Calculated properties

When Lu2CI2 in R-3m is calculated with r²SCAN+D4, the density is 7.99 g/cm³ and the energy above competing phases is -52 meV/atom.

When Hg3SeTe2 in Imm2, No. 44 is calculated with r²SCAN+rVV10, the density is 7.91 g/cm³, the energy above competing phases is 14 meV/atom, the cohesive energy is 1.83 eV/atom and the states at Fermi level is 0.01 per eV per atom.

When the (103) surface of As2Nd3Se in Immm, No. 71 is calculated with DFT-r2SCAN, the work function is 2.99 eV.

We ran r²SCAN, harmonic on HfN5Y4 in I4, No. 79 and found that its top of the phonon spectrum by r2SCAN is 575 cm⁻¹, its lowest phonon among the waves that double the cell (negative if imaginary) by r2SCAN is 36 cm⁻¹ and its ratio of the lowest phonon gap's upper edge to its lower by r2SCAN (1 if there is no gap) is 1.00.

We ran DFT-r2SCAN on Cd4ZnTe5 in R3m and found that its density is 5.64 g/cm³, its energy above competing phases is 14 meV/atom and its cohesive energy is 2.26 eV/atom.

When InNb4Ti in Cmmm, No. 65 is calculated with DFT-r2SCAN, the spin polarisation of the current, negative for the minority spin is 0.00 %, the lowest plasma frequency of any direction is 3.11 eV, the highest plasma frequency of any direction is 5.19 eV, the resistivity times mean free path is 12.6 10⁻¹⁶ Ω m², the resistivity times mean free path, along the best axis is 8.0 10⁻¹⁶ Ω m² and the resistivity times mean free path, along the worst axis is 20.7 10⁻¹⁶ Ω m².

When AlCaLaO4 in Cmcm, No. 63 is calculated with MPB, on r²SCAN with the gap of HSE06, the shortest wavelength at which a waveguide's dispersion is anomalous is 557 nm.

When NaCaBe2(BO3)2F in Cc is calculated with DFT-HSE06, the calculated band gap is 7.02 eV.

When the (331) surface of Ag2InMg in Fm-3m, No. 225 is calculated with DFT-r2SCAN, the work function is 3.98 eV.

When the (11-1) surface of CuInSTe in Cc, No. 9 is calculated with DFT-r2SCAN, the surface energy is 0.40 J/m².

When CdCu2SSnTe3 in Cm, No. 8 is calculated with Boltzmann equation in r²SCAN+rVV10, the share of the lattice thermal conductivity that is tunnelling between modes at 300 K by the Boltzmann equation in r2SCAN is 1.82 %, the ratio of the best direction's lattice thermal conductivity to the worst's at 300 K by the Boltzmann equation in r2SCAN is 1.34, the lattice thermal conductivity in its worst direction at 300 K by the Boltzmann equation in r2SCAN is 3.30 W/(m K), the mean width of the phonons, as a share of their frequency, at 300 K by the Boltzmann equation in r2SCAN is 2.14 % and the mean lattice thermal conductivity in r2SCAN with dispersion forces at 300 K is 3.93 W/(m K).

When the (001) surface of InSTe in P21, No. 4 is calculated with r²SCAN+rVV10, the ionization energy is 5.14 eV.

When BF5Ni in C2/c, No. 15 is calculated with harmonic phonons (r²SCAN+U, with PBEsol+U's Born charges), the lowest optical phonon at Γ (negative if imaginary) by r2SCAN+U is 53 cm⁻¹, the highest phonon at Γ without the LO shift by r2SCAN+U is 1091 cm⁻¹, the lowest phonon among the waves that double the cell (negative if imaginary) by r2SCAN+U is 20 cm⁻¹, the most imaginary phonon (negative, or 0 if there is none) by r2SCAN+U is 0 cm⁻¹, the top of the phonon spectrum by r2SCAN+U is 1169 cm⁻¹ and the mean phonon frequency by r2SCAN+U is 413 cm⁻¹.

We ran Boltzmann equation in r²SCAN on Ca3PbSe4 in Pmmm, No. 47 and found that its share of the lattice thermal conductivity that is tunnelling between modes at 300 K by the Boltzmann equation in r2SCAN is 4.40 %, its ratio of the best direction's lattice thermal conductivity to the worst's at 300 K by the Boltzmann equation in r2SCAN is 1.47, its lattice thermal conductivity in r2SCAN at 300 K in the worst direction is 3.22 W/(m K), its mean width of the phonons, as a share of their frequency, at 300 K by the Boltzmann equation in r2SCAN is 1.85 % and its mean lattice thermal conductivity at 300 K by the Boltzmann equation in r2SCAN is 3.91 W/(m K).

We ran r²SCAN+rVV10 on InLiTe4Zn2 in I-42m, No. 121 and found that its bulk modulus is 39 GPa.

We ran strained cells' stresses (r²SCAN+rVV10) on Br2CeO in P63/mmc, No. 194 and found that its longitudinal modulus, as AMSET was given it is 68 GPa.

When Au2CaS2 in I41/amd, No. 141 is calculated with r²SCAN+rVV10, the volume is 21.7 Å³ per atom.

When the (100) surface of Sc2Si4V3 in P21/c, No. 14 is calculated with DFT-r2SCAN, the surface energy is 1.88 J/m².

When AlCu2GaO4 in P-3m1, No. 164 is calculated with PBEsol, with the gap widened to HSE06's, the electronic permittivity with the gap widened to HSE06's is 4.9 and the static permittivity with the gap widened to HSE06's is 9.0.

When InPF6 in R-3 is calculated with DFT-r2SCAN, the electronic permittivity by r2SCAN is 2.48.

When Sr2RhGa in R3m is calculated with optB86b-vdW, the formation energy is -0.47 eV per atom.

We ran Meep, on r²SCAN with the gap of HSE06 on GeO6Te2 in P21/c, No. 14 and found that its efficiency of a flat lens's zone at 532 nm is 22.4 %.

When Ni2FeO4 in Fd-3m is calculated with DFT-r2SCAN, the width of the clear window above the lowest plasmon is 0.41 eV, the width of the hyperbolic range of photon energy is 0.00 eV, the chroma C* is 9, the lightness L* is 61, the redness a* is -1 and the yellowness b* is -8.

When ordered Hf0.5Ti1.5N in Amm2, No. 38 is calculated with DFT-r2SCAN, the density is 7.42 g/cm³, the energy above competing phases is 30 meV/atom, the cohesive energy is 6.40 eV/atom and the states at Fermi level is 0.45 per eV per atom.

When InO5V2 in Cmcm, No. 63 is calculated with Boltzmann equation in r²SCAN (remark: without scattering by electrons or spins; metallic, and in good metals electrons carry most of the heat; the lattice part leaves out scattering by electrons, so may be too high), the ratio of the lattice thermal conductivity in r2SCAN at 300 K in the best direction to that in the worst is 1.42, the lattice thermal conductivity in r2SCAN at 300 K in the worst direction is 3.74 W/(m K) and the mean lattice thermal conductivity at 300 K by the Boltzmann equation in r2SCAN is 4.48 W/(m K).

We ran Boltzmann equation in the hybrid HSE06 on CuHgMn2O6 in C2/m and found that its share of the lattice thermal conductivity that is tunnelling between modes at 300 K by the Boltzmann equation in HSE06 is 0.64 % and its mean width of the phonons, as a share of their frequency, at 300 K by the Boltzmann equation in HSE06 is 1.16 %.

When Hf3MnPt12 in P4/mmm, No. 123 is calculated with DFT-r2SCAN (remark: the magnetic order is undecided), the magnetic moment is 0.30 μB per atom.

We ran DFT-r2SCAN on B3Rh7 in P63mc, No. 186 and found that its phonon-limited resistivity at 300 K along the best direction in r2SCAN, with any correction for spin-orbit coupling is 104.41 μΩ cm.

When As3In5Se3 in Pmm2, No. 25 is calculated with DFT-HSE06, the calculated least direct gap is 0.87 eV.

We ran DFT-HSE06 on Mg2Se4Si in Pnma, No. 62 and found that its electronic permittivity is 5.42, its lowest optical vibration at Γ is 43 cm⁻¹ and its highest vibration at Γ, with the longitudinal shift is 478 cm⁻¹.

We ran DFT-HSE06 on Ca10InNb5O24 in P-1, No. 2 and found that its magnetic moment is 0.00 μB per atom.

We ran DFT-r2SCAN on the (210) surface of RuZr4 in I4/m, No. 87 and found that its work function is 4.02 eV.